DFT results

polar orthorhombic (Pca21) HfO2 with Ce on 6.25% of the cation sites, clamped to the polar phase's (111) plane at +1% biaxial strain, in its own lowest orientation, one quasi-random Hf30Ce2O64 cell; HSE06 on r2SCAN+rVV10 geometries (remark: not checked against measurements); energy above the polar Pca2_1 film 0.0 meV per formula unit
Ca:ZrO2 in the antipolar Pbca phase, 3.12 cation% Ca, with compensating V_O on 1.56% of O sites, clamped to the polar phase's (001) plane at -3% biaxial strain, in its own lowest orientation, one quasi-random Zr31CaO63 cell; PBEsol (remark: not checked against measurements); energy above the polar Pca2_1 film -78.4 meV per formula unit
polar orthorhombic (Pca21) Hf0.5Zr0.5O2 with Sc on 6.25% of the cation sites and compensating vacancies on 1.56% of the O sites, clamped to the polar phase's (001) plane at +1% biaxial strain, in its own lowest orientation, one quasi-random Hf15Zr15Sc2O63 cell; r²SCAN (remark: not checked against measurements); energy above the polar Pca2_1 film -5.5 meV per formula unit
Sr:ZrO2 in the antipolar Pbca phase, 3.12 cation% Sr, with compensating V_O on 1.56% of O sites, clamped to the polar phase's (001) plane at +1% biaxial strain, in its own lowest orientation, one quasi-random Zr31SrO63 cell; r2SCAN+rVV10 (remark: not checked against measurements); energy above the polar Pca2_1 film -17.5 meV per formula unit
monoclinic P21/c ZrO2 with 6.25% cation-site Gd doping and 1.56% of O sites vacant for charge compensation, clamped to the polar phase's (001) plane at -1% biaxial strain, in its own lowest orientation, one quasi-random Zr30Gd2O63 cell; PBEsol (remark: not checked against measurements); energy above the polar Pca2_1 film -27.0 meV per formula unit
polar orthorhombic (Pca21) Hf0.5Zr0.5O2 with Ca on 3.12% of the cation sites and compensating vacancies on 1.56% of the O sites, clamped to the polar phase's (111) plane at +1% biaxial strain, in its own lowest orientation, one quasi-random Zr16Hf15CaO63 cell; r2SCAN+rVV10 (remark: not checked against measurements); energy above the polar Pca2_1 film 0.0 meV per formula unit
monoclinic P21/c HfO2, clamped to the polar phase's (011) plane at -1% biaxial strain, in its own lowest orientation; r2SCAN+rVV10 (remark: not checked against measurements); energy above the polar Pca2_1 film 14.0 meV per formula unit
polar o-phase of Hf0.5Zr0.5O2 (Pca2₁), clamped to the polar phase's (111) plane at -2% biaxial strain, in its own lowest orientation, one quasi-random Hf16Zr16O64 cell; r²SCAN (remark: not checked against measurements); energy above the polar Pca2_1 film -0.4 meV per formula unit
t-ZrO2:Mg (P42/nmc) with 3.12% Mg on the cation sublattice and 1.56% charge-compensating V_O on the O sublattice, clamped to the polar phase's (111) plane at 0% biaxial strain, in its own lowest orientation, one quasi-random Zr31MgO63 cell; LDA (remark: the same calculation in r2SCAN+rVV10 missed its lab check); energy above the polar Pca2_1 film 0.3 meV per formula unit
t-ZrO2:Sc (P42/nmc) with 6.25% Sc on the cation sublattice and 1.56% charge-compensating V_O on the O sublattice, clamped to the polar phase's (111) plane at +2% biaxial strain, in its own lowest orientation, one quasi-random Zr30Sc2O63 cell; HSE06 on r2SCAN+rVV10 geometries (remark: the same calculation in r2SCAN+rVV10 missed its lab check; the tetragonal cell is distorted, and is tetragonal only on average); energy above the polar Pca2_1 film 4.0 meV per formula unit
t-Hf0.5Zr0.5O2 (space group P42/nmc) with uncompensated vacancies on 1.56% of the O sublattice, clamped to the polar phase's (001) plane at -2% biaxial strain, in its own lowest orientation, one quasi-random Hf16Zr16O63 cell; r²SCAN (remark: the same calculation in r2SCAN+rVV10 missed its lab check); energy above the polar Pca2_1 film 45.4 meV per formula unit
tetragonal (P42/nmc) ZrO2 with Y on 6.25% of the cation sites and compensating vacancies on 1.56% of the O sites, clamped to the polar phase's (001) plane at 0% biaxial strain, in its own lowest orientation, one quasi-random Zr30Y2O63 cell; PBEsol (remark: the same calculation in r2SCAN+rVV10 missed its lab check); energy above the polar Pca2_1 film 9.6 meV per formula unit